r2SCAN gives Mg₃Nb₂S₈ (C2/m, #12) a volume of 22.1 Å³/atom.

HSE06 gives ScPt₂Zn (P4/mmm, #123) a computed band gap of 0.00 eV.

MACE-MPA-0 (machine-learned potential) predicts that MoAl₅ (R32, #155) has a shear modulus (Hill average) of 76.74 GPa, a Young's modulus (Hill average) of 195.0 GPa, an elastic constant C11 of 231.9 GPa, an elastic constant C12 of 88.21 GPa, an elastic constant C13 of 87.75 GPa and an elastic constant C33 of 290.8 GPa.

When FePd3 (Cu3Au type, Pm-3m) is measured, the saturation moment per atom is 1.06 μB (300 K). LDA (VWN) gives FePd₃ (Pmmn, #59) (spins up-up-down-down) a net moment of 0.00 μB/atom.

r2SCAN gives Sc₅Ru₄In (P4/mmm, #123) a computed band gap of 0.00 eV.

PBEsol gives Y₃Ru₂Sn (P4/mmm, #123) (remark: without LO-TO splitting) a top optical phonon of 222 cm-1.

SCAN gives In2B2N3As (P3m1) (remark: doubtful: it includes the strain energy of another functional's geometry) an energy of formation of 0.04 eV/atom.

r2SCAN predicts that MoTi₄N₅ (I4/mmm, #139) has an elastic constant C33 of 634.6 GPa, an elastic constant C44 of 116.7 GPa, a Poisson's ratio (Hill average) of 0.271, a longitudinal speed of sound in a polycrystal of 9.248 km/s, a transverse speed of sound in a polycrystal of 5.184 km/s and an elastic Debye temperature of 808.2 K.

r2SCAN predicts that CoIrSi (P6₃/mmc, #194) has a density of states within about 0.2 eV of the Fermi level of 0.617 states/eV per atom.

r2SCAN gives Hf₂B₃ (Cmcm, #63) a lattice constant a of 3.473 Å, a lattice constant b of 20.09 Å, a lattice constant c of 3.166 Å, a density of 11.71 g/cm³ and a mean distance to the nearest neighbour of 2.098 Å.

PET-OMAD-S (machine-learned potential) predicts that BaCaTe2 (P4/mmm) has a bulk modulus of 37 GPa.

PBEsol gives Pt₄AuNi₅ (P4/mmm, #123) (no spin) a computed band gap of 0.00 eV.

r2SCAN predicts that AgNaIn₂S₄ (I4̄2m, #121) has a volume of 25.4 Å³/atom.

r2SCAN predicts that a 2D slab of TiSSe (+4% uniaxial strain in its plane, at right angles to a shortest lattice vector) has a lowest optical phonon at the zone centre (negative if imaginary) of 37.27 cm⁻¹.

HISS gives SrPtH₄ (Immm, #71) (remark: without LO-TO splitting) a top optical phonon of 2205 cm-1.

Experiment gives unstrained Kr (solid, Fm-3m) an electron mass of 0.5 m_e (from Wannier series of methyl iodide impurity, impurity absorption spectra). mBEEF predicts that Kr (Fm3̄m, #225) (+3% biaxial strain in the (111) plane, other dimensions held) has a mean electron mass of 0.56 m_e.